1. ordered Ge0.25Si0.75O2 [Cmmm, No. 65], ε = -2.25% along [010], all other strain components zero: GGA-PBE (remark: doubtful) E(ε) − E(0) 7.817 meV per atom
2. ordered SnS1.25Se0.75 [P3m1, No. 156], (0001) biaxial strain, ε = +2%: PET-OMat-S+D3(BJ) (machine-learned potential) E(ε) − E(0) 7.610 meV per atom, mean in-plane stress σ∥ (positive = tensile) 2.506 GPa
3. rock salt PSn, ε = -4.5% along [001], all other strain components zero: vdW-DF2 (remark: doubtful) E(ε) − E(0) 18.98 meV per atom
4. WP2 [C2/m], -3% uniaxial strain along [010]: PET-MAD-S 1.6 (machine-learned potential) E(ε) − E(0) 10.45 meV per atom, uniaxial stress (tension positive) -7.531 GPa
5. ordered Si0.5Ge0.5 [Pmm2, No. 25], (001) biaxial strain, ε = +1.6%: vdW-DF E(ε) − E(0) 4.682 meV per atom, mean in-plane stress σ∥ (positive = tensile) 1.928 GPa
6. Ge3PtSe3Te [P4/mmm, No. 123], +1% axial strain in the [110] direction: GGA-PBEsol E(ε) − E(0) 0.411 meV per atom, uniaxial stress (tension positive) 0.694 GPa
7. IrNi2PtSi4 [Pm, No. 6], (100) biaxial strain, ε = +1%: MACE-MPA-0 (machine-learned potential) E(ε) − E(0) 2.154 meV per atom, mean in-plane stress σ∥ (positive = tensile) 2.512 GPa
8. AlAs6Ga3In2 [Cm, No. 8], -1% axial strain in the [100] direction: GGA-PBEsol E(ε) − E(0) 0.872 meV per atom, uniaxial stress (tension positive) -1.089 GPa